Computed values

Task: estimate the HSE result for a Rh substitutional on Zr (Rh_Zr) in monoclinic zirconia [P2₁/c, No. 14] (charge 0, spin 1/2, about C1 symmetry, nucleus: O with 1 Rh at 1.90 Å and 2 Zr at 2.10 to 2.19 Å, 1.9 Å from the atom with the most spin).
Answer: smallest-magnitude principal value of the ¹⁷O hyperfine tensor 9.62 MHz, principal component of A(¹⁷O) with the second-largest magnitude 12.0 MHz, principal component of A(¹⁷O) with the largest absolute value -57.7 MHz and core spin-polarisation contribution to A_iso(¹⁷O) 17.7 MHz

Task: estimate the HSE result for a N–Ti defect pair (N_O–Ti_In) in bixbyite indium oxide [Ia3̄, No. 206] (charge +1, spin 1/2, on the In site with 6 O at a mean 2.19 Å, about C1 symmetry, nucleus: O with 3 In at 2.12 to 2.25 Å and 1 Ti at 2.14 Å, 2.58 Å from the atom with the most spin) (remark: this charge is never the stable one).
Answer: smallest-magnitude principal value of the ¹⁷O hyperfine tensor -16.6 MHz, principal component of A(¹⁷O) with the second-largest magnitude -16.7 MHz, principal component of A(¹⁷O) with the largest absolute value -64.5 MHz and core spin-polarisation contribution to A_iso(¹⁷O) 13.6 MHz

Task: estimate the HSE result for Li on Ga's site next to Sn on Ga's site in β-Ga2O3 [C2/m] (charge +1, spin 1, on the Ga site with 4 O at a mean 1.84 Å and the Ga site with 6 O at a mean 2.00 Å, about Cs symmetry, nucleus: O with 2 Ga at 1.89 to 2.01 Å and 1 Li at 1.93 Å, with the most spin, mean of 2 alike).
Answer: smallest-magnitude principal value of the ¹⁷O hyperfine tensor 33.6 MHz, principal component of A(¹⁷O) with the second-largest magnitude 34.8 MHz, principal component of A(¹⁷O) with the largest absolute value -156 MHz and core spin-polarisation contribution to A_iso(¹⁷O) 54.3 MHz

Task: estimate the HSE result for a Si–vacancy defect pair (Si_Hf–V_Hf) in tetragonal hafnium silicate [I4₁/amd, No. 141] (charge 0, spin 1, about C1 symmetry, nucleus: O with 1 Si at 1.70 Å and 1 Hf at 2.38 Å, 3.08 Å from the atom with the most spin).
Answer: smallest-magnitude principal value of the ¹⁷O hyperfine tensor 44.2 MHz, principal component of A(¹⁷O) with the second-largest magnitude 45.5 MHz, principal component of A(¹⁷O) with the largest absolute value -151 MHz and core spin-polarisation contribution to A_iso(¹⁷O) 54.8 MHz

Q: What does HSE give for Ag on Hf's site in HfZrO4 [Pc] (polar orthorhombic phase, Hf and Zr in alternate (001) planes, charge +1, spin 1, about C1 symmetry, nucleus: O with 2 Hf at 2.13 to 2.30 Å, 2 Zr at 2.15 to 2.30 Å and 1 O at 2.35 Å, 2.35 Å from the atom with the most spin) (remark: a lower, rearranged state exists)?
A: The smallest-magnitude principal value of the ¹⁷O hyperfine tensor is -2.98 MHz, the principal component of A(¹⁷O) with the second-largest magnitude is -3.15 MHz, the principal component of A(¹⁷O) with the largest absolute value is -36.4 MHz and the core spin-polarisation contribution to A_iso(¹⁷O) is 9.37 MHz.

Task: estimate the HSE result for a F–Ga defect pair (F_O–Ga_Al) in corundum (alumina) (charge 0, spin 1/2, about C1 symmetry, nucleus: O with 3 Al at 1.82 to 1.92 Å and 1 Ga at 1.94 Å, 1.94 Å from the atom with the most spin) (remark: this charge is never the stable one).
Answer: smallest-magnitude principal value of the ¹⁷O hyperfine tensor -104 MHz, principal component of A(¹⁷O) with the second-largest magnitude -105 MHz, principal component of A(¹⁷O) with the largest absolute value -148 MHz and core spin-polarisation contribution to A_iso(¹⁷O) 10.1 MHz

Q: What does HSE give for a Mg–O defect pair (Mg_C–O_C) in cubic carbon [Fd3̄m, No. 227] (charge +1, spin 3/2, about Cs symmetry, nucleus: O with 2 C at 1.42 Å and 1 Mg at 1.72 Å, part of the defect, 2.09 Å from the atom with the most spin) (remark: the ground state is unsure)?
A: The smallest-magnitude principal value of the ¹⁷O hyperfine tensor is -50.7 MHz, the principal component of A(¹⁷O) with the second-largest magnitude is -51.1 MHz, the principal component of A(¹⁷O) with the largest absolute value is -66.4 MHz and the core spin-polarisation contribution to A_iso(¹⁷O) is 3.37 MHz.

Q: What does HSE give for Ni on Si's site in Si2N2O [Cmc21] (charge 0, spin 2, about C1 symmetry, nucleus: O with 1 Si at 1.60 Å and 1 Ni at 1.77 Å, 1.77 Å from the atom with the most spin)?
A: The smallest-magnitude principal value of the ¹⁷O hyperfine tensor is -13.4 MHz, the principal component of A(¹⁷O) with the second-largest magnitude is -16.9 MHz, the principal component of A(¹⁷O) with the largest absolute value is -27.1 MHz and the core spin-polarisation contribution to A_iso(¹⁷O) is 7.76 MHz.

Q: What does HSE give for Mg on Hf's site next to Sc on Hf's site in monoclinic HfO2 [P21/c] (charge 0, spin 1/2, about C1 symmetry, nucleus: O with 3 Hf at 2.05 to 2.12 Å, 3.26 Å from the atom with the most spin)?
A: The smallest-magnitude principal value of the ¹⁷O hyperfine tensor is -0.93 MHz, the principal component of A(¹⁷O) with the second-largest magnitude is -1.07 MHz, the principal component of A(¹⁷O) with the largest absolute value is -28.4 MHz and the core spin-polarisation contribution to A_iso(¹⁷O) is 7.60 MHz.

Q: What does HSE give for a F–F defect pair (F_O–F_O) in quartz-type germanium dioxide (charge +1, spin 1/2, about C1 symmetry, nucleus: O with 2 Ge at 1.75 Å, 1.75 Å from the atom with the most spin) (remark: this charge is never the stable one)?
A: The smallest-magnitude principal value of the ¹⁷O hyperfine tensor is -61.7 MHz, the principal component of A(¹⁷O) with the second-largest magnitude is -62.5 MHz, the principal component of A(¹⁷O) with the largest absolute value is -104 MHz and the core spin-polarisation contribution to A_iso(¹⁷O) is 9.53 MHz.

Q: What does HSE give for a B–Ti defect pair (B_Mg–Ti_Mg) in rock-salt magnesium oxide (charge -1, spin 1, about Cs symmetry, nucleus: O with 5 Mg at 1.98 to 2.06 Å, 4.7 Å from the atom with the most spin)?
A: The smallest-magnitude principal value of the ¹⁷O hyperfine tensor is -2.78 MHz, the principal component of A(¹⁷O) with the second-largest magnitude is -2.80 MHz, the principal component of A(¹⁷O) with the largest absolute value is -4.51 MHz and the core spin-polarisation contribution to A_iso(¹⁷O) is 0.32 MHz.

Q: What does HSE give for a Ga–Ga defect pair (Ga_Sn–Ga_Sn) in rutile tin dioxide (charge -1, spin 1/2, about Cs symmetry, nucleus: O with 2 Ga at 2.17 Å and 1 Sn at 2.18 Å, with the most spin)?
A: The smallest-magnitude principal value of the ¹⁷O hyperfine tensor is 81.7 MHz, the principal component of A(¹⁷O) with the second-largest magnitude is 83.3 MHz, the principal component of A(¹⁷O) with the largest absolute value is -320 MHz and the core spin-polarisation contribution to A_iso(¹⁷O) is 116 MHz.

Q: What does HSE give for a P–O defect pair (P_C–Oᵢ) in 4H-silicon carbide [P6₃mc, No. 186] (4H polytype, charge 0, spin 1/2, on the quasi-cubic site of C, about C1 symmetry, nucleus: O with 1 P at 1.56 Å and 1 Si at 1.62 Å, part of the defect, 1.62 Å from the atom with the most spin) (remark: this charge is never the stable one; probably depends on the cell's size; sensitive to the k-mesh)?
A: The smallest-magnitude principal value of the ¹⁷O hyperfine tensor is -46.9 MHz, the principal component of A(¹⁷O) with the second-largest magnitude is -48.1 MHz, the principal component of A(¹⁷O) with the largest absolute value is -50.7 MHz and the core spin-polarisation contribution to A_iso(¹⁷O) is -1.11 MHz.

Task: estimate the HSE result for a Hf–O defect pair (Hf_Y–Oᵢ) in C-type yttrium oxide (charge 0, spin 1/2, on the Y site with 6 O at a mean 2.28 Å, about C1 symmetry, nucleus: O with 1 Hf at 2.14 Å and 3 Y at 2.22 to 2.34 Å, 2.51 Å from the atom with the most spin) (remark: this charge is never the stable one).
Answer: smallest-magnitude principal value of the ¹⁷O hyperfine tensor -0.12 MHz, principal component of A(¹⁷O) with the second-largest magnitude -0.36 MHz, principal component of A(¹⁷O) with the largest absolute value -10.3 MHz and core spin-polarisation contribution to A_iso(¹⁷O) 2.49 MHz

Q: What does HSE give for an Os substitutional on Ti (Os_Ti) in tetragonal strontium titanate (charge +1, spin 3/2, about C1 symmetry, nucleus: O with 2 Ti at 1.88 to 2.03 Å and 2 Sr at 2.68 to 2.70 Å, 4.27 Å from the atom with the most spin, mean of 2 alike) (remark: some of the distortion may be the host's own)?
A: The smallest-magnitude principal value of the ¹⁷O hyperfine tensor is 0.07 MHz, the principal component of A(¹⁷O) with the second-largest magnitude is 0.08 MHz, the principal component of A(¹⁷O) with the largest absolute value is -1.11 MHz and the core spin-polarisation contribution to A_iso(¹⁷O) is 0.22 MHz.

Q: What does HSE give for a Mn substitutional on Ga (Mn_Ga) in monoclinic IGZO [P2/m, No. 10] (Ga and Zn ordered in rows, charge -1, spin 5/2, about Cs symmetry, nucleus: O with 1 Ga at 1.84 Å, 2 Zn at 1.94 to 2.19 Å and 1 Mn at 2.07 Å, 2.07 Å from the atom with the most spin, mean of 2 alike)?
A: The smallest-magnitude principal value of the ¹⁷O hyperfine tensor is -6.68 MHz, the principal component of A(¹⁷O) with the second-largest magnitude is -6.97 MHz, the principal component of A(¹⁷O) with the largest absolute value is -9.25 MHz and the core spin-polarisation contribution to A_iso(¹⁷O) is 0.90 MHz.

Q: What does HSE give for a C–K defect pair (C_Si–Kᵢ) in quartz (silica) [P3₂21, No. 154] (charge 0, spin 1/2, about C1 symmetry, nucleus: O with 1 C at 1.31 Å and 1 Si at 1.62 Å, 1.31 Å from the atom with the most spin)?
A: The smallest-magnitude principal value of the ¹⁷O hyperfine tensor is -58.0 MHz, the principal component of A(¹⁷O) with the second-largest magnitude is -58.8 MHz, the principal component of A(¹⁷O) with the largest absolute value is -105 MHz and the core spin-polarisation contribution to A_iso(¹⁷O) is 9.88 MHz.

Q: What does HSE give for Ag on Zn's site next to In on Zn's site in wurtzite ZnO [P63mc] (charge +1, spin 1/2, about C1 symmetry, nucleus: O with 4 Zn at 1.97 to 2.01 Å, 3.06 Å from the atom with the most spin)?
A: The smallest-magnitude principal value of the ¹⁷O hyperfine tensor is -5.26 MHz, the principal component of A(¹⁷O) with the second-largest magnitude is -5.31 MHz, the principal component of A(¹⁷O) with the largest absolute value is -12.1 MHz and the core spin-polarisation contribution to A_iso(¹⁷O) is 1.66 MHz.

Q: What does HSE give for a Mn substitutional on La (Mn_La) in A-type lanthanum oxide (charge +2, spin 1, about C3v symmetry, nucleus: O with 1 Mn at 1.73 Å and 3 La at 2.46 Å, 1.73 Å from the atom with the most spin)?
A: The smallest-magnitude principal value of the ¹⁷O hyperfine tensor is -11.6 MHz, the principal component of A(¹⁷O) with the second-largest magnitude is -11.6 MHz, the principal component of A(¹⁷O) with the largest absolute value is 11.9 MHz and the core spin-polarisation contribution to A_iso(¹⁷O) is 3.29 MHz.

Q: What does HSE give for a Pt substitutional on Ti (Pt_Ti) in rutile titanium dioxide [P4₂/mnm, No. 136] (charge +2, spin 1, about C1 symmetry, nucleus: O with 3 Ti at 1.92 to 1.99 Å, 2.77 Å from the atom with the most spin, mean of 2 alike)?
A: The smallest-magnitude principal value of the ¹⁷O hyperfine tensor is 0.36 MHz, the principal component of A(¹⁷O) with the second-largest magnitude is 0.42 MHz, the principal component of A(¹⁷O) with the largest absolute value is -4.26 MHz and the core spin-polarisation contribution to A_iso(¹⁷O) is 1.24 MHz.

Q: What does HSE give for a F–vacancy defect pair (F_O–V_O) in zircon (ZrSiO₄) (charge 0, spin 1/2, about Cs symmetry, nucleus: O with 1 Si at 1.63 Å and 2 Zr at 2.14 to 2.26 Å, 3.05 Å from the atom with the most spin, mean of 2 alike) (remark: this charge is never the stable one)?
A: The smallest-magnitude principal value of the ¹⁷O hyperfine tensor is -18.2 MHz, the principal component of A(¹⁷O) with the second-largest magnitude is -18.3 MHz, the principal component of A(¹⁷O) with the largest absolute value is -34.3 MHz and the core spin-polarisation contribution to A_iso(¹⁷O) is 3.91 MHz.